Simulation summary

PdBaS2 (space group Cmcm) | r2SCAN+rVV10 | crystal density 5.05 g/cm3 | energy relative to competing phases 17 meV atom⁻¹ | E_coh 4.63 eV atom⁻¹
BeRb2Se2 (space group Ibam) | r2SCAN+rVV10 | crystal density 3.89 g/cm3 | energy relative to competing phases -42 meV atom⁻¹ | E_coh 3.42 eV atom⁻¹